First-principles data

1. the reaction Ru(dmbd)* → Ru(CH3C(CH2)C(CH2)CH2)* + H* on Al-terminated RuAl(100), dmbd: 2,3-dimethylbutadiene: optB88-vdW//rev-vdW-DF2 (remark: the same calculation in rev-vdW-DF2 missed its lab check; the barrier may be too low, as DFT didn't follow the whole path) activation energy (Ea) relative to the adsorbed reactant state 0.98 eV
2. surface reaction (CH₃)₃CN(ad) → CH₃C(CH₃)N(ad) + CH₃(ad) on Si-terminated MoSi₂(101̄1) (hexagonal phase): optB88-vdW//rev-vdW-DF2 (remark: the same calculation in rev-vdW-DF2 missed its lab check) activation energy (Ea) relative to the adsorbed reactant state 2.04 eV
3. reaction AlH3(N(CH3)3)* → AlH3* + N(CH3)3* on Ir(111) precovered with 11.6 Al per nm², supercell area of 1.03 nm²: r²SCAN+rVV10//rev-vdW-DF2 (remark: the same calculation in rev-vdW-DF2 missed its lab check on clean surfaces' barriers; the surface itself rearranges; an adsorbed state may be short-lived; the barrier may be too high, as the path starts above the reactants' lowest state; the saddle has no imaginary mode on a rigid slab; the search may have missed a lower arrangement of the layer) activation energy (Ea) relative to the adsorbed reactant state 0.28 eV
4. C₂H₄* → 2 CH₂* on Si-terminated TaSi₂(101̄2): optB88-vdW//rev-vdW-DF2 (remark: the same calculation in rev-vdW-DF2 missed its lab check; the surface itself rearranges) activation energy (Ea) relative to the adsorbed reactant state 0.94 eV, energy of the activated complex relative to the reactant in the gas phase -0.06 eV
5. reaction Mo((CH3)3CNH)(NH)* → Mo((CH3)3CNH)N* + H* on Mo/N-terminated β-Mo2N(001): r²SCAN+rVV10//rev-vdW-DF2 (remark: the same calculation in rev-vdW-DF2 missed its lab check) activation energy (Ea) relative to the adsorbed reactant state 1.27 eV
6. reaction Ti(cyclo[CCHCHCHCH])* → Ti* + cyclo[CCHCHCHCH]* on Si-terminated C54-TiSi2(111) precovered with 8.8 Si per nm², supercell area of 1.36 nm²: RPBE//rev-vdW-DF2 (remark: the surface itself rearranges; the saddle is mainly another motion than the bond's breaking) activation energy (Ea) relative to the adsorbed reactant state 2.77 eV, Ea of the reverse step, with the products adsorbed apart as the reference 1.02 eV, transition-state destabilisation relative to the clean surface, both energies referenced to the gas (positive = less stable) 0.37 eV
7. dissociation of adsorbed BH into B* and H* on Mo(110) at a B precoverage of 23.2 nm⁻², supercell area of 1.12 nm²: optB88-vdW//rev-vdW-DF2 (remark: the same calculation in rev-vdW-DF2 missed its lab check on clean surfaces' barriers) activation energy (Ea) relative to the adsorbed reactant state 0.12 eV, Ea of the reverse step, with the products adsorbed apart as the reference 0.52 eV, transition-state destabilisation relative to the clean surface, both energies referenced to the gas (positive = less stable) -0.70 eV
8. CH₃CHCH* dissociation to CH₂CHCH* + H* on Ni-terminated δ-Ni₂Si(100) (cell axes ordered b < a < c): r²SCAN+rVV10//rev-vdW-DF2 (remark: the same calculation in rev-vdW-DF2 missed its lab check) activation energy (Ea) relative to the adsorbed reactant state 0.76 eV
9. Ni(NO)(a) → Ni(a) + NO(a) on the NiSi₂(111) surface terminated by Si: r²SCAN+rVV10//rev-vdW-DF2 (remark: the same calculation in rev-vdW-DF2 missed its lab check) activation energy (Ea) relative to the adsorbed reactant state 0.66 eV
10. Al(CH₃)₂ClI(ads) → Al(CH₃)ClI(ads) + CH₃(ads) on Al₃Ta(110) with Al termination: RPBE//rev-vdW-DF2 (remark: the barrier may be too low, as DFT didn't follow the whole path) activation energy (Ea) relative to the adsorbed reactant state 1.13 eV
11. reaction Al(C2H5)(Cp)* → Al(Cp)* + C2H5* on Al/Rh-terminated RhAl(110): RPBE//rev-vdW-DF2 activation energy (Ea) relative to the adsorbed reactant state 0.81 eV
12. reaction Rh(CH3C(O)CHC(CH2)O)* → Rh* + CH3C(O)CHC(CH2)O* on Si-terminated MnP-type RhSi(011) (axes b < a < c): rev-vdW-DF2 (remark: this method missed its lab check) activation energy (Ea) relative to the adsorbed reactant state 1.03 eV
13. the reaction C2H4* → CH2CH* + H* on Rh(211): r²SCAN+rVV10//rev-vdW-DF2 (remark: the same calculation in rev-vdW-DF2 missed its lab check; the slab's lower magnetic state isn't used) activation energy (Ea) relative to the adsorbed reactant state 0.44 eV, energy of the activated complex relative to the reactant in the gas phase -1.43 eV
14. cyclo[C(CH₂CH₃)(SiH₂)CHCHCHCH](ad) → C2H5C5H4(ad) + SiH₂(ad) on NiSi(111) (Ni/Si termination): r²SCAN+rVV10//rev-vdW-DF2 (remark: the same calculation in rev-vdW-DF2 missed its lab check; a lower path, on which other bonds change too, may exist) activation energy (Ea) relative to the adsorbed reactant state 1.07 eV
15. CH₃NC* → CH₂NC* + H* on Al/Co-terminated CoAl(110): RPBE//rev-vdW-DF2 activation energy (Ea) relative to the adsorbed reactant state 1.34 eV
16. decomposition of surface-bound SiCl₂F₂ to SiClF₂* and Cl* on Ru/Si-terminated CsCl-type RuSi (110): rev-vdW-DF2 (remark: this method missed its lab check) activation energy (Ea) relative to the adsorbed reactant state 0.62 eV, energy of the activated complex relative to the reactant in the gas phase 0.29 eV
17. the reaction SiIN(C(CH3)(NCH3))(CH3)* → SiN(C(CH3)(NCH3))(CH3)* + I* on Co/Si-terminated CoSi(100): r²SCAN+rVV10//rev-vdW-DF2 (remark: the same calculation in rev-vdW-DF2 missed its lab check; an adsorbate has partly split; close to its periodic image, so may depend on the cell's size; the slab's lower magnetic state isn't used; the top lies below the separated reactants or products) activation energy (Ea) relative to the adsorbed reactant state 0.10 eV
18. the reaction SiI2(CH3)2* → SiI(CH3)2* + I* on Cu(111): rev-vdW-DF2 (remark: this method missed its lab check) activation energy (Ea) relative to the adsorbed reactant state 0.44 eV, energy of the activated complex relative to the reactant in the gas phase -0.32 eV
19. the reaction SiF2(CH3)2* → SiF2CH3* + CH3* on W(110): r²SCAN+rVV10//rev-vdW-DF2 (remark: the same calculation in rev-vdW-DF2 missed its lab check; the saddle is mainly another motion than the bond's breaking) activation energy (Ea) relative to the adsorbed reactant state 0.51 eV, energy of the activated complex relative to the reactant in the gas phase -0.08 eV
20. Ru(CH₃C(CH)C(CH₂)CH₃)(CO)₃(ads) → Ru(CO)₃(ads) + CH₃C(CH)C(CH₂)CH₃(ads) on Ru(101̄1): RPBE//rev-vdW-DF2 activation energy (Ea) relative to the adsorbed reactant state 0.30 eV
21. the reaction SiHI* → SiH* + I* on Si-terminated IrSi(011) (axes b < a < c): RPBE//rev-vdW-DF2 activation energy (Ea) relative to the adsorbed reactant state 0.41 eV
22. dissociation AlCl* → Al* + Cl* on Al/Ir-terminated IrAl(110): r²SCAN+rVV10//rev-vdW-DF2 (remark: the same calculation in rev-vdW-DF2 missed its lab check) activation energy (Ea) relative to the adsorbed reactant state 1.27 eV, energy of the activated complex relative to the reactant in the gas phase -2.66 eV
23. the reaction CH3OH* → CH3O* + H* on Al-terminated γ-TiAl(110): r²SCAN+rVV10//rev-vdW-DF2 (remark: the same calculation in rev-vdW-DF2 missed its lab check; the slab's lower magnetic state isn't used) activation energy (Ea) relative to the adsorbed reactant state 0.42 eV, energy of the activated complex relative to the reactant in the gas phase -0.39 eV
24. loss of one N atom from adsorbed CH₃C(O)N to the Co(0001) surface, leaving CH₃CO* and N*: optB88-vdW//rev-vdW-DF2 (remark: the same calculation in rev-vdW-DF2 missed its lab check) activation energy (Ea) relative to the adsorbed reactant state 0.81 eV
25. the reaction Al(Me-amd)I* → Al(Me-amd)* + I* on Al/Ni-terminated NiAl(110), Me-amd: N,N'-dimethylacetamidinate: optB88-vdW//rev-vdW-DF2 (remark: the same calculation in rev-vdW-DF2 missed its lab check; the saddle has no imaginary mode on a rigid slab) activation energy (Ea) relative to the adsorbed reactant state 0.23 eV
26. elementary step Al(CH₃CH(CH₂)CH₃)Br₂* → CH₃CH(CH₂)CH₃* + AlBr₂* on Al₃Ti(110) with Al termination: r²SCAN+rVV10//rev-vdW-DF2 (remark: the same calculation in rev-vdW-DF2 missed its lab check) activation energy (Ea) relative to the adsorbed reactant state 0.40 eV, energy of the activated complex relative to the reactant in the gas phase -1.67 eV
27. surface decomposition of CH₃CH(CH₃)NH₂* to CH₃CH(CH₃)NH* + H* on the Al termination of θ-CuAl₂(001): optB88-vdW//rev-vdW-DF2 (remark: the same calculation in rev-vdW-DF2 missed its lab check) activation energy (Ea) relative to the adsorbed reactant state 0.86 eV, energy of the activated complex relative to the reactant in the gas phase -0.36 eV
28. reaction Co(Me-amd)* → Co(CH3NC(CH3)NCH2)* + H* on Co/Si-terminated CoSi2(110), Me-amd: N,N'-dimethylacetamidinate: r²SCAN+rVV10//rev-vdW-DF2 (remark: the same calculation in rev-vdW-DF2 missed its lab check) activation energy (Ea) relative to the adsorbed reactant state 0.77 eV
29. the reaction Si2* → 2 Si* on Al/Sc-terminated Al3Sc(111): r²SCAN+rVV10//rev-vdW-DF2 (remark: the same calculation in rev-vdW-DF2 missed its lab check; the saddle has no imaginary mode on a rigid slab; the barrier may be too low, as DFT didn't follow the whole path) activation energy (Ea) relative to the adsorbed reactant state 0.00 eV
30. reaction Hf(N(CH3)2)N* → HfN* + N(CH3)2* on Hf/N-terminated HfN(100): RPBE//rev-vdW-DF2 (remark: the program warned about an electronic state) activation energy (Ea) relative to the adsorbed reactant state 0.86 eV
31. scission of PF₃* into PF₂* and F* on the (011) face of PtSi terminated by Si (axes b < a < c): RPBE//rev-vdW-DF2 (remark: the reactant is unbound in this method, so this means little) activation energy (Ea) relative to the adsorbed reactant state 0.63 eV
32. reaction Ta(N(CH3)2)3(NH)* → Ta(N(CH3)2)3* + NH* on N-terminated ε-TaN(10-11): r²SCAN+rVV10//rev-vdW-DF2 (remark: the same calculation in rev-vdW-DF2 missed its lab check; the saddle has no imaginary mode on a rigid slab) activation energy (Ea) relative to the adsorbed reactant state 1.09 eV